Calculated properties

Calculations on YAlC (Cmcm) with r2SCAN+rVV10 yield a bulk modulus of 109 GPa. Calculations on MnTa2Se6 (C2/m, no. 12) with r2SCAN+rVV10 yield a bulk modulus of 37 GPa. With r2SCAN+rVV10, we obtain for C9H10BF3N3P (P2_1, no. 4) a bulk modulus of 13 GPa. Calculations on C9H16ClCuNO8 (P-1) with r2SCAN+rVV10 yield a bulk modulus of 23 GPa. Calculations on SrSn4 (Cmcm, no. 63) with r2SCAN meta-GGA yield a bulk modulus of 45 GPa. Calculations on Ca2LaAgTe4 (P2/m, no. 10) with r2SCAN+rVV10 yield a bulk modulus of 46 GPa. Calculations on ZrPd2Si2 (I4/mmm, no. 139) with r2SCAN meta-GGA yield a bulk modulus of 173 GPa. Calculations on Sr2MgRh4Sn3 (P-4m2) with r2SCAN meta-GGA yield a bulk modulus of 94 GPa.